[DFT-HSE06] α-quartz SiO2 (P3221), C on O's site next to interstitial K, charge 0, spin 1/2, about C1 symmetry, nucleus: K with 8 O at 2.48 to 3.01 Å, part of the defect, 4.96 Å from the atom with the most spin (remark: the isotropic part lacks core polarization): ³⁹K isotropic hyperfine coupling constant A_iso = -0.05 MHz, anisotropic ³⁹K hyperfine constant b (A∥ = a + 2b) = 0.03 MHz
[DD-PBE0 on HSE06 geometries] OZn, K incorporated on the Zn sublattice, charge 0, spin 1/2, about Cs symmetry, nucleus: K with 5 O at 2.39 to 3.16 Å, part of the defect, 2.39 Å from the atom with the most spin (remark: the isotropic part lacks core polarization): ³⁹K isotropic hyperfine coupling constant A_iso = 4.76 MHz, anisotropic ³⁹K hyperfine constant b (A∥ = a + 2b) = 4.36 MHz